With r2SCAN meta-GGA, we obtain for a (21$\bar{3}$1) slab of strontium copper arsenide (SrCu$_6$As$_4$) (space group P$\bar{6}$m2, No. 187) a γ$_{surf}$ of 0.5 J/m^2.

With r2SCAN meta-GGA, we obtain for the (211) surface of Ga3AlP4 (space group I-42m) a γ$_{surf}$ of 1.1 J/m^2.

Calculations on a (103) slab of Tc$_2$FeAl$_3$ intermetallic (space group Pmmm, No. 47) with r2SCAN meta-GGA yield a γ$_{surf}$ of 1.9 J/m^2.

Calculations on a (110) slab of Fe$_3$GaAl$_2$ intermetallic (space group Pmmm, No. 47) with r2SCAN meta-GGA yield a γ$_{surf}$ of 1.7 J/m^2.

Calculations on the (100) surface of CaCoSi2 (space group P21/m) (no spin) with r2SCAN meta-GGA yield a γ$_{surf}$ of 1.1 J/m^2.

With r2SCAN meta-GGA, we obtain for the (110) surface of AgCuZnGeTe4 (space group I-4) (remark: may be polar) a γ$_{surf}$ of 0.4 J/m^2.

With r2SCAN meta-GGA, we obtain for the (10-1) surface of Ti5NbC5 (space group Cm) a γ$_{surf}$ of 2.0 J/m^2.

With r2SCAN meta-GGA, we obtain for a (113) slab of FeCoPd$_6$ intermetallic (space group P4/mmm, No. 123) a γ$_{surf}$ of 1.7 J/m^2.

Calculations on a (02$\bar{2}$1) slab of lithium lead chloride (LiPbCl$_3$) (space group R3c, No. 161) with r2SCAN+rVV10 yield a γ$_{surf}$ of 0.3 J/m^2.

Calculations on a (021) slab of praseodymium nickel germanide (Pr$_2$Ni$_3$Ge$_5$) (space group Ibam, No. 72) (spin polarization neglected) with r2SCAN meta-GGA yield a γ$_{surf}$ of 1.1 J/m^2.

Calculations on a (10$\bar{1}$0) slab of Mn$_2$Ga$_3$ intermetallic (space group P$\bar{3}$m1, No. 164) with r2SCAN meta-GGA yield a γ$_{surf}$ of 1.2 J/m^2.

Calculations on a (012)-oriented CON$_6$ surface (space group Pnma, No. 62) with r2SCAN+rVV10 yield a γ$_{surf}$ of 0.1 J/m^2.

Calculations on a (101) slab of YCoSn intermetallic (space group Pnma, No. 62) with r2SCAN meta-GGA yield a γ$_{surf}$ of 1.1 J/m^2.

With r2SCAN meta-GGA, we obtain for a (0001) slab of lithium magnesium germanide (Li$_4$MgGe) (space group P6/mmm, No. 191) a γ$_{surf}$ of 0.8 J/m^2.

With r2SCAN meta-GGA, we obtain for a (11$\bar{2}$6)-oriented ordered Ga$_{0.5}$Al$_{0.5}$As$_{0.5}$P$_{0.5}$ surface (space group R3m, No. 160) a γ$_{surf}$ of 1.1 J/m^2.

Calculations on a (100) slab of yttrium indium oxide (Y$_3$In$_5$O$_{12}$) (space group Ia$\bar{3}$d, No. 230) with r2SCAN meta-GGA (remark: may be polar) yield a γ$_{surf}$ of 1.4 J/m^2.